Within HSE06 on r2SCAN+rVV10 geometries, a slab model of the orthorhombic Pca21 ZrO2 (010) surface (free-standing, 4 cation layers) (top and bottom surfaces each with 2 adsorbed H2O per 27 Å² cell, polar direction c) (remark: not checked against measurements; it may have no barrier to the lower form; sensitive to the arrangement of H; only metastable) is found to have an unsigned vacuum potential jump ΔV_vac between opposite faces of 0.00 eV and an ionisation potential shift relative to the clean slab (measured from the bulk valence band maximum, averaged over the two faces) of -0.39 eV.
Within PBEsol + Boltzmann transport with a constant mean free path, AlB2-type BaGa2 (r2SCAN-relaxed structure) (remark: not checked against measurements) is found to have a transverse ordinary magnetoresistance Δρ/ρ0 (three-axis mean, B × mean free path = 100 T·nm) of 1.1 %, a transverse ordinary magnetoresistance Δρ/ρ0 (three-axis mean, B × mean free path = 1000 T·nm) of 30 %, an orbital Δρ/ρ (B ∥ I, three-axis average, Bℓ = 100 T nm) of 0.34 % and an orbital Δρ/ρ (B ∥ I, three-axis average, Bℓ = 1000 T nm) of 12 %.
Within ωB97M-V/C-PCM//B3LYP-D4, the aqueous cleavage of the Si-N bond of SiH2(NH2)-NHSiH3 (a cluster model of hydrogen-rich nitride or polysilazane) by HF with H3O⁺ (3 further explicit waters, etchant at 1 mol/L, its parts already together, associative path) (remark: this method missed its lab check; probably overstates the barrier, as another protonated group would leave first; ωB97M-V's Si-N barriers are far below those from measured etch rates) is found to have a Gibbs free energy barrier at 25 °C (largest rise from the reactants or any preceding minimum) of 23.1 kJ/mol and a common logarithm of the transition-state theory (TST) rate per bond per second with 1 molar pre-associated etchant at 25 °C of 8.7.
Within ωB97M-V/SMD//B3LYP-D4, the 2nd Si-N scission intermediate (Si nitride model cluster: Si(NHSiH3)2(OH)-NHSiH3, etching species: HF2⁻, solvent: water) (3 further explicit waters, etchant at 1 mol/L, associative path; at this point: adduct) is found to have a Wiberg bond order (WBO) of the silicon–nitrogen bond to the leaving group of 0.42, an IAO partial charge of the central Si of 1.79 e, a charge of the departing N atom in the intrinsic atomic orbital basis of -0.94 e and a Wiberg bond index of the newly formed Si–F bond of 0.46.
Within r2SCAN-D4/SMD//B3LYP-D4, the conversion of H2O2 and Ga(OH)2(NH2)(H2O) to Ga(OH)2(ONH2)(H2O) and H2O in an aqueous medium (1 molar in pure water, molecules treated as undissociated, explicit solvent omitted) (remark: checked against only a few measurements) is found to have a Gibbs free energy of reaction at 25 °C of -75.6 kJ/mol.
Within r2SCAN on r2SCAN+rVV10 geometries, a slab model of the orthorhombic Pca21 HfO2 (011) surface (free-standing, 8 cation layers) (polar axis along c, each face with 1 extra O in peroxide form per 37 Å² surface cell) (remark: not checked against measurements; includes the effect of the field from its faces' net charge; it may have no barrier to the lower form; rough, as the bare film leaves this phase; only metastable) is found to have a reaction energy per O added to the bare film as a peroxide from O2 (negative if favourable) of 1.005 eV.
Bis(ethylbenzene)molybdenum adsorbed on a full inhibitor layer of aniline (bound by aniline + OH* → C6H6N* + H2O; 4.5 per nm²) on amorphous Al2O3 with 7.2 OH/nm² (1.11 nm² supercell) was studied in r2SCAN+rVV10 (remark: crowded by its periodic images; one patch of a glass that a learned potential made; the slab has a lower form), where its d(Mo_mol···H_inh), shortest equals 3.17 Å, its precursor Mo height above the top non-hydrogen atom of the undisturbed layer equals 3.3 Å and its adsorbate net charge from Bader analysis equals 0.02 e.
an anatase cell of 8 TiO2 units in which indium replaces 2 of the titanium atoms and fluorine replaces 2 of the oxygen atoms (lowest-energy configuration found, relaxed to zero stress, space group P-421m, parent anatase axes with a ≤ b) was studied in PBEsol (remark: the same calculation in PBEsol on the r2SCAN+rVV10 structure missed its lab check), where its clamped-ion permittivity ε∞,a equals 5.56, its ε^∞_bb equals 5.56 and its ε∞ along c equals 5.52.